When the elementary step CH2CCN* → CH2CC* + N* on the Al/Cu-terminated θ-CuAl2(101) surface is calculated with r²SCAN+rVV10//rev-vdW-DF2 (remark: not checked against measurements; the surface itself rearranges), the reaction energy E_rxn, non-interacting separate adsorbates is -0.67 eV.
We ran HSE06-D3(BJ)//r²SCAN+rVV10 on the reaction CBr4(g) → CBr3* + Br* (dissociative adsorption; CBr3 goes to the Al adatom and Br to the N rest atom) at an adatom and the nearest rest atom (bare Al and bare N) on 2×2 Al adatom structure of clean AlN(000-1) (A = 1.00 nm² per surface cell) (remark: not checked against measurements) and found that its product energy referenced to the separated reactants is -2.98 eV.
When SiH2N(CH3)2* dissociation to SiHN(CH3)2* and H* on Mo/Si-terminated t-MoSi2(110) is calculated with rev-vdW-DF2 (remark: not checked against measurements), the reaction energy E_rxn, non-interacting separate adsorbates is -0.02 eV.
We ran r²SCAN+rVV10//rev-vdW-DF2 on the reaction Rh(acac)(cod)* + O* → Rh(cyclo[CCH2CH2CHCHCH2CH2CH])(acac)* + OH* on Rh(211) (acac: acetylacetonate, cod: 1,5-cyclooctadiene) (remark: this method puts whole depositions too far uphill; an adsorbate's ring lies on the surface, and has nearly left its metal; the slab's lower magnetic state isn't used) and found that its reaction energy E_rxn, non-interacting separate adsorbates is -0.58 eV.
We ran rev-vdW-DF2//r²SCAN+rVV10 on the reaction SiCl4(g) + H* → SiCl3* + HCl(g) (exchange with a surface group; the two bonds swap partners) at a surface Sn atom next to Ge on H-covered Ge(001)-2×1 (2.56 nm² cell) (remark: not checked against measurements) and found that its reaction energy from separated reactants to separated products is 0.16 eV.
We ran RPBE//rev-vdW-DF2 on dissociation of adsorbed cyclo[C(CH2O)CHCHCHCH] into cyclo[C(CHO)CHCHCHCH]* and H* on Ir(100) (remark: not checked against measurements) and found that its reaction energy E_rxn, non-interacting separate adsorbates is -0.07 eV.
When the elementary step SiH2I2* → SiH2I* + I* on the Si termination of Mo3Si(110) at 8.9 nm⁻² Cl precoverage (in-plane cell area 1.35 nm²) is calculated with RPBE//rev-vdW-DF2 (remark: not checked against measurements; it may split as it lands; the layer rearranges into a higher form than its reference, and a lower one may exist), the reaction energy E_rxn, non-interacting separate adsorbates is 3.09 eV.
When the reaction Nb-O + H2 → Nb-H + H-O of one molecule with one Nb-O bond in amorphous Nb2O5 (at one 2 Å bond picked as typical, with the attacked Nb bonded to 6 O, and the leaving O to 2 Nb at an angle of 163° to the bond) is calculated with r²SCAN on r²SCAN+rVV10 geometries (remark: the same calculation in r2SCAN+rVV10 missed its lab check on reaction energies; a learned potential made the glass; other bonds change too; the search is unsure in glasses with a metal; reducing the cations instead may be far more favourable; the attacked bond doesn't fully break), the ΔrE relative to the infinitely separated molecule and glass, negative if exoergic is 1.28 eV.
We ran optB88-vdW//rev-vdW-DF2 on the reaction TiO(CH3CH(CH3)O)* → TiO* + CH3CH(CH3)O* on N/Ti-terminated TiN(100) (remark: this method puts whole depositions too far uphill) and found that its reaction energy E_rxn, non-interacting separate adsorbates is 1.43 eV.
We ran rev-vdW-DF2 on the reaction Co(tmeda)Cl* → Co(tmeda)* + Cl* on Co/Si-terminated CoSi2(110) (tmeda: tetramethylethylenediamine) (remark: this method puts whole depositions too far uphill) and found that its reaction energy E_rxn, non-interacting separate adsorbates is -0.63 eV.
When the reaction NiCl2* + Si* → NiCl* + SiCl* on Ni/Si-terminated NiSi(010) (axes b < a < c) is calculated with r²SCAN+rVV10//rev-vdW-DF2 (remark: this method puts whole depositions too far uphill), the reaction energy E_rxn, non-interacting separate adsorbates is -0.54 eV.
We ran optB88-vdW//rev-vdW-DF2 on the reaction Ru(C6H6)(chd)* + O* → Ru(cyclo[CCHCHCHCHCH])(chd)* + OH* on Ru(10-11) (chd: 1,3-cyclohexadiene) (remark: this method puts whole depositions too far uphill; an adsorbate's ring lies on the surface, and has nearly left its metal) and found that its reaction energy E_rxn, non-interacting separate adsorbates is -2.47 eV.